Calculated properties

| Compound | Space group | System | Method | Remark | γ$_{surf}$ [J/m2] |
|---|---|---|---|---|---|
| beta-diniobium carbide (11-20) surface | - | 5.4 Å film | DFT-HSE06 | doubtful: it includes the strain energy of another functional's geometry | 3.46 |
| cubic Ba$_{2}$P (001) surface | No. 227 | 6.6 Å film | r2SCAN+SOC | - | 0.32 |